First-principles data

1. (001)-oriented Sc6Ru5Ag surface (Immm, no. 71), 20.2 Å film: r²SCAN mean density of states in a window of roughly ±0.2 eV centred on EF 0.571 states/eV per atom
2. Co2Ni7, thin film exposing the (11-20) face, about 8 Å thick ({211} on the underlying cubic axes), with Cu for the outermost Ni: PBEsol mean density of states in a window of roughly ±0.2 eV centred on EF 1.239 states/eV per atom, spin polarization ratio near the Fermi energy -71.05 %, maximum spin magnetic moment on a single atom 1.781 μB
3. Nb2Co3Ag (Ama2), (010) surface, 12.4 Å film: HSE06 mean density of states in a window of roughly ±0.2 eV centred on EF 0.682 states/eV per atom
4. HfTa2Al2 (P4/mbm, no. 127): HISS mean density of states in a window of roughly ±0.2 eV centred on EF 0.353 states/eV per atom
5. TiNbVSn (F-43m), (110) surface, 4.5 Å film: PBEsol mean density of states in a window of roughly ±0.2 eV centred on EF 1.088 states/eV per atom, spin polarization ratio near the Fermi energy 5.49 %, maximum spin magnetic moment on a single atom 0.409 μB
6. AlB2-type tantalum diboride (P6/mmm, no. 191): HISS mean density of states in a window of roughly ±0.2 eV centred on EF 0.294 states/eV per atom, mean Fermi velocity ⟨vF⟩ 10.17 10⁵ m/s
7. (100)-oriented YPd2Si surface (Pnma, no. 62), 3.6 Å film: HSE06 mean density of states in a window of roughly ±0.2 eV centred on EF 0.537 states/eV per atom
8. InAu2SbBi2 (R3m, no. 160): mBEEF mean density of states in a window of roughly ±0.2 eV centred on EF 0.371 states/eV per atom
9. RuCoSi2 (P21): r²SCAN mean density of states in a window of roughly ±0.2 eV centred on EF 0.102 states/eV per atom, spin polarization ratio near the Fermi energy 25.47 %, maximum spin magnetic moment on a single atom 0.983 μB
10. ScPdIn2, thin film exposing the (001) face, about 11 Å thick (on the ordered crystal's own axes), with Sn for the outermost In: r²SCAN mean density of states in a window of roughly ±0.2 eV centred on EF 0.760 states/eV per atom
11. (110)-oriented HfTiMoCo surface (F-43m, no. 216), 8.8 Å film: r²SCAN mean density of states in a window of roughly ±0.2 eV centred on EF 1.051 states/eV per atom
12. (11-20)-oriented α-molybdenum diboride surface (P6/mmm, no. 191), 4.5 Å film: PBEsol mean density of states in a window of roughly ±0.2 eV centred on EF 0.584 states/eV per atom
13. (100)-oriented SrPdIn4 surface (P21/m, no. 11), 13.2 Å film: PBEsol mean density of states in a window of roughly ±0.2 eV centred on EF 0.437 states/eV per atom
14. (110)-oriented MgZrPdZn surface (F-43m, no. 216), 13.7 Å film: HSE06 mean density of states in a window of roughly ±0.2 eV centred on EF 0.426 states/eV per atom
15. FeAu4, thin film exposing the (101) face, about 8 Å thick ({551} on the underlying cubic axes), with Cu for the outermost Au: PBEsol mean density of states in a window of roughly ±0.2 eV centred on EF 0.654 states/eV per atom, spin polarization ratio near the Fermi energy -44.82 %, maximum spin magnetic moment on a single atom 2.990 μB
16. (10-10)-oriented Ti3In3Al2 surface (P-62m, no. 189), 12.8 Å film: AM05 mean density of states in a window of roughly ±0.2 eV centred on EF 0.746 states/eV per atom
17. V2Fe (P-3m1), (10-10) surface, 14.0 Å film: r²SCAN mean density of states in a window of roughly ±0.2 eV centred on EF 0.730 states/eV per atom
18. V2MnPd8, thin film exposing the (100) face, about 13 Å thick (on the ordered crystal's own axes), with Au for the outermost Pd: HSE06 mean density of states in a window of roughly ±0.2 eV centred on EF 0.316 states/eV per atom, spin polarization ratio near the Fermi energy 12.90 %, maximum spin magnetic moment on a single atom 4.480 μB
19. TaRu, thin film exposing the (010) face, about 10 Å thick, with Ni for the outermost Ru: r²SCAN mean density of states in a window of roughly ±0.2 eV centred on EF 1.146 states/eV per atom
20. (110)-oriented Sc4FeGa surface (C2/c, no. 15), 12.5 Å film: HSE06 mean density of states in a window of roughly ±0.2 eV centred on EF 0.668 states/eV per atom
21. AgCu3Ni2Sn2 (R-3m, no. 166): LDA mean density of states in a window of roughly ±0.2 eV centred on EF 0.371 states/eV per atom
22. WCr, thin film exposing the (001) face, about 13 Å thick ({110} on the underlying cubic axes): PBEsol mean density of states in a window of roughly ±0.2 eV centred on EF 0.825 states/eV per atom
23. Mg2LaZn2, thin film exposing the (100) face, about 9 Å thick (on the ordered crystal's own axes): HSE06 mean density of states in a window of roughly ±0.2 eV centred on EF 0.616 states/eV per atom
24. scandium monogermanide (ScGe) (I41/amd, no. 141), (101) facet, 7.6 Å film: r2SCAN+SOC mean density of states in a window of roughly ±0.2 eV centred on EF 0.609 states/eV per atom